r²SCAN-D4//ωB97X-D3(BJ) run on the gas-phase ion-pair formation e⁻ + Mo(PMe3)2 → Mo(PMe3)⁻ + PMe3⁺ + e⁻ (remark: not checked against measurements) finished: thermochemical reaction threshold ΔE(0 K) = 8.18 eV
r²SCAN+rVV10 run on bare C54-TiSi2(001), reaction [C4H7O]* + Hf(NMe2)4 → NMe2* + [C4H7O]Hf(NMe2)3* (Hf(NMe2)4 = tetrakis(dimethylamido)hafnium) at a full inhibitor layer of butanal (bound by butanal → C4H7O* + H*; 3.8 per nm²), less one molecule per cell,, 1.57 nm² cell (remark: an unconfirmed saddle; the slab has a lower form) finished: reacting Hf-O distance at the transition state = 2.33 Å, reacting Hf-N distance at the transition state = 2.25 Å, reacting N-Si distance at the transition state = 2.71 Å
DD-r²SCAN run on m-hafnium oxide, technetium on the hafnium site, spin magnetic moments of 1 and 0 μB in charge states -2 and -3, respectively (remark: one charge is never the lowest (negative U); a lower electronic state was found; one vibration describes it poorly; such values missed their lab check) finished: Huang–Rhys factor for lattice relaxation after the charge-state change -3 → -2, evaluated in charge state -2 = 61, effective vibrational energy ħΩ of the charge -2 state along the -2/-3 configuration coordinate = 23 meV, Huang–Rhys factor for lattice relaxation after the charge-state change -2 → -3, evaluated in charge state -3 = 48, effective vibrational energy ħΩ of the charge -3 state along the -2/-3 configuration coordinate = 24 meV
DFT (r2SCAN) run on non-crystalline In–Ga–Zn oxide with [In]:[Ga]:[Zn] = 1:1:4, O vacancy holding one H (charge 0; with one electron trapped on metals) (remark: not checked against measurements; a learned potential made the glass; such forms are almost never the stable ones; some sites may ionize in a larger cell) finished: mean overall electron spin resonance rms line width due to In, Ga and H hyperfine structure across 4 sites = 98.8 mT, square root of the second central moment of the full In, Ga and H EPR hyperfine pattern, minimum over 4 sites = 8.3 mT, σ of the entire EPR pattern (In, Ga and H hfs), max of 4 sites = 261.9 mT, standard deviation (1σ) across 4 sites of the overall rms ESR linewidth from In, Ga and H hyperfine coupling = 112.3 mT
PBE0-D3(BJ) run on gaseous NHI2 finished: d_N-H (central atom-ligand bond) = 1.019 Å, d_N-I (central atom-ligand bond) = 2.070 Å, central N atomic charge from intrinsic atomic orbitals = -0.75 e, Bader partial charge on the N centre = -0.96 e
r²SCAN+rVV10//rev-vdW-DF2 run on (CH₃)₂NNH₂ on Ni(111) (remark: the same calculation in rev-vdW-DF2 missed its lab check on binding energies) finished: adsorption Gibbs free energy ΔG_ads(T, p) at T = 200 °C and p = 10 Pa, harmonic approximation = -0.27 eV, adsorption Gibbs free energy ΔG_ads(T, p) at T = 300 °C and p = 10 Pa, harmonic approximation = 0.00 eV, adsorption Gibbs free energy ΔG_ads(T, p) at T = 400 °C and p = 10 Pa, harmonic approximation = 0.27 eV
r²SCAN+rVV10 run on (2×1) Si(100) with I on every dimer atom, one each, etch step (*Si)2(*SiI)SiI + I(g) → (*Si)2SiI2 + *SiI• (I• breaking the Si-Si dimer bond), 1.18 nm² cell (remark: a ligand bridges two atoms, which the equation doesn't show; includes the strain of a crowded layer; its electronic state is in doubt) finished: equilibrium length of the newly formed Si-I bond in the optimized product structure = 2.44 Å
B2GP-PLYP-D3(BJ)//ωB97X-D3(BJ) run on the gas-phase dissociative ionization e⁻ + GeHBr3 → GeBr3 + H⁺ + 2 e⁻ (remark: not checked against measurements) finished: thermochemical reaction threshold ΔE(0 K) = 16.65 eV
ωB97M-V//ωB97X-D3(BJ) run on the gas-phase ion-pair formation e⁻ + MnMe → Mn⁺ + CH3⁻ + e⁻ (remark: not checked against measurements; a ground state's spin is unsure) finished: thermochemical reaction threshold ΔE(0 K) = 8.69 eV
ωB97M-V//ωB97X-D3(BJ) run on gas-phase dissociation SnCl4(PMe3)⁻ → SnCl3(PMe3) + Cl⁻ (remark: not checked against measurements) finished: dissociation energy at 0 K = 1.75 eV
HSE06 (partly with r²SCAN force constants) + T-matrix and Boltzmann transport run on 3C-SiC (space group F-43m), Ge on C's site, charge +2, 2 unpaired electrons, no free-carrier scattering, 1e20 defects/cm³ (remark: the same calculation in r2SCAN missed its lab check on dopants that give free carriers; the defect's scattering is probably a little low; leaves out scattering by the defect's spin or reorientation; may not be converged in the phonon mesh; rough, as its electronic state depends on the k-points) finished: lattice thermal conductivity κL at 300 K for a boundary mean free path of 20 nm = 27.6 W/m·K, lattice thermal conductivity κL at 300 K for a boundary mean free path of 100 nm = 54.9 W/m·K, lattice thermal conductivity κL at 300 K for a boundary mean free path of 1000 nm = 85.8 W/m·K
r²SCAN+rVV10 run on 1H-WSe₂ monolayer, free-standing, with one top-side Se point vacancy and one Fe atom, where it lands from below (remark: this method missed its lab check) finished: height relative to the layer mid-plane (negative below) = -3.04 Å
RPBE run on Ag (space group Fm-3m), jump of one solute Mo atom into a neighboring Ag vacancy, 2.9 Å jump with fractional vector 0, 0.5, 0.5 (remark: not checked against measurements; sensitive to the k-points; not relaxed in its magnetic state) finished: forward hop barrier = 0.72 eV
LAK ΔSCF on r²SCAN geometries run on non-crystalline In–Ga–Zn oxide with [In]:[Ga]:[Zn] = 4:1:1, In atom (with a share of the trapped electrons; neighbours O at 2.12, 2.16, 2.24, 2.46 and 2.51 Å; nearest metal In at 2.81 Å; 3.75 Å from the defect) at interstitial H (charge -1; as a hydroxyl; nearest metals Ga at 2.3 Å, In at 2.4 Å, In at 2.6 Å, Zn at 2.7 Å and In at 2.7 Å) (remark: not checked against measurements; a learned potential made the glass; metals trap two of the electrons, and in HSE06 such forms are almost never as stable as charge +1; without the cell's charged background, about 0.2 eV higher per unit of positive charge) finished: In 3d chemical shift in binding energy, referenced to the average of all In sites in the defect-free film = -0.43 eV
harmonic transition-state theory on rev-vdW-DF2 run on reaction Ir(acac)(CO)2* + H* → Ir(CO)2* + Hacac* on Al/Ir-terminated IrAl(110), Hacac: acetylacetone (enol), acac: acetylacetonate (remark: this method missed its lab check on barriers; the saddle is only one stage's, and another may be higher; DFT didn't follow the whole path) finished: log10 k_fwd (s⁻¹ per site, unit coverages) at 200 °C = -2.1, log10 k_fwd (s⁻¹ per site, unit coverages) at 300 °C = 0.3, log10 k_fwd (s⁻¹ per site, unit coverages) at 400 °C = 2.0, log10 kb (s⁻¹ per site, unit coverages) at 300 °C = 2.1
DD-r²SCAN run on bixbyite In₂O₃ (space group Ia3̄), Al_In center, in its lowest form at each charge (remark: not checked against measurements) finished: relaxation volume of the defect with charge +1, electron chemical potential at the VBM = -9.2 Å³, defect relaxation volume in charge state +1 at EF = E_CBM = -3.5 Å³